Computed values

β-Si3N4 (P63/m), interstitial Ar, in the lowest form on its migration path
functional: r2SCAN
remark: not checked against measurements
minimum principal component of the elastic dipole tensor for q = 0 (positive = expansive): -0.7 eV
intermediate eigenvalue of the elastic dipole tensor in charge state 0 (positive for lattice expansion): 12.6 eV
P1 in the 0 charge state (elastic dipole principal values ordered P1 ≥ P2 ≥ P3, positive for dilatation of the crystal): 12.6 eV

Ru(tmm)(CO)3 adsorbed on Al-terminated RuAl(100) precovered with 14.9 Al per nm², 1.61 nm² cell, tmm: trimethylenemethane
functional: rev-vdW-DF2
remark: the surface itself rearranges; an adsorbed state may be short-lived; the layer is metastable
adsorption-induced work function change: -0.03 eV
harmonic ν_max of the adsorbate: 3104 cm⁻¹

(001) twin boundary in monoclinic HfO2
functional: r2SCAN
remark: may depend on the cell's size
minimum Hf-Hf separation: 3.30 Å
smallest Hf-O interatomic separation: 2.00 Å
minimum O-O separation: 2.50 Å

Cl/Si(001)-(2×1), Cl-covered everywhere but the reaction site, reaction H2S(g) → SH* + H* (dissociative adsorption) at the two atoms of one dimer (bare Si and bare Si), 2.36 nm² cell
functional: RPBE//r2SCAN+rVV10
remark: not checked against measurements
ΔE_ads before reaction (negative if bound): -0.61 eV
reaction energy ΔE, separated reactants → product: -2.08 eV

Br2/W(110), clean surface, coverage 0.88 per nm², reacted: split into 2 × Br (on W), 1 Br-Br bond opened
functional: r2SCAN+rVV10
remark: this method missed its lab check
reactive adsorption energy from the gas (negative if exothermic): -5.88 eV

Ni3CdN (Pm-3m), r2SCAN structure
functional: PBEsol
G/A (ballistic) across (001): 0.553 ×10¹⁵ S/m²
G/A (ballistic) across (110): 0.541 ×10¹⁵ S/m²
G/A (ballistic) across (111): 0.534 ×10¹⁵ S/m²

alpha-quartz SiO2 (P3221), N on O's site next to P on Si's site, charge +1, spin 1/2, about C1 symmetry, nucleus: O with 2 Si at 1.60 to 1.62 Å, 2.7 Å from the atom with the most spin
functional: PBEsol on HSE06 geometries
¹⁷O isotropic hyperfine coupling constant: -1.10 MHz
¹⁷O axial hyperfine parameter b with A∥ = a + 2b: -4.60 MHz
oxygen-17 quadrupole coupling constant (QCC): -4.83 MHz
net spin within the atom's Voronoi cell: 0.027 electrons

bare AlN(10-10), etch step CHF3(g) → CF2 (near the surface, with no covalent bond to it) + F (on 1 Al) + H (on 1 N) (CHF3 breaking its C-F bond), 0.93 nm² cell
functional: transition-state theory on rev-vdW-DF2//r2SCAN+rVV10
remark: not checked against measurements
log10 of the reaction rate per free site in s⁻¹ from the gas phase at 1 Torr and 600 °C: 4.5
base-10 logarithm of the first-order rate constant in s⁻¹ for reaction of the adsorbed reactant at 25 °C: 10.0
base-10 logarithm of the first-order rate constant in s⁻¹ for reaction of the adsorbed reactant at 250 °C: 11.4
base-10 logarithm of the first-order rate constant in s⁻¹ for reaction of the adsorbed reactant at 600 °C: 12.2

a-InGaZnO4 model prepared by cooling at 3 K/ps, In atom (with a share of the trapped electrons; neighbours O at 2.20, 2.22 and 2.24 Å; nearest metal Zn at 2.96 Å; 3.88 Å from the defect) at interstitial H (charge -1; as a hydroxyl; nearest metals Zn at 2.3 Å, Ga at 2.3 Å, In at 2.5 Å, Ga at 2.8 Å and In at 2.8 Å)
functional: r2SCAN ΔSCF
remark: not checked against measurements; a learned potential made the glass; it may ionize in a larger cell; metals trap two of the electrons, and in HSE06 such forms are almost never as stable as charge +1; without the cell's charged background, about 0.2 eV higher per unit of positive charge
core-electron binding energy shift ΔCEBE of In 3d from the In mean in the defect-free film: -0.50 eV

crystalline InGaZnO4 (R3m) containing 7.7×10²⁰ cm⁻³ of substitutional Ge on 6.25% of the In positions, crystal with Ga and Zn in separate layers, periodic array of neutral dopants, at the undoped r2SCAN lattice, no spin-orbit coupling
functional: TASK on r2SCAN geometries
remark: the same calculation in HSE06 missed its lab check
theoretical bandgap shift upon doping, measured between the host-like band edges: -0.138 eV

Cu3Al intermetallic (Pmmn), 0.2 at.% excess Cu, with the a axis shorter than b
functional: RPBE + transition-state theory with r2SCAN vibrations
remark: the same calculation in r2SCAN missed its lab check on diffusion in compounds; leaves out a mechanism that could be faster; a lower path may exist
Arrhenius activation energy of the c-axis mass-transport diffusion coefficient of complete formula units (not a tracer coefficient) at 300 °C: 2.18 eV
base-10 logarithm of the formula-unit diffusion coefficient for net, non-tracer transport parallel to c, in cm²/s, at 100 °C: -27.7
base-10 logarithm of the formula-unit diffusion coefficient for net, non-tracer transport parallel to c, in cm²/s, at 300 °C: -18.1
base-10 logarithm of the formula-unit diffusion coefficient for net, non-tracer transport parallel to c, in cm²/s, at 400 °C: -15.4

β-palladium hydride
functional: optB88-vdW//rev-vdW-DF2
remark: not checked against measurements; counts from a falsely ferromagnetic state of an element; has imaginary modes
enthalpy of formation at 298 K from solid Pd and H2 gas at 1 bar (harmonic approximation): -0.054 eV per atom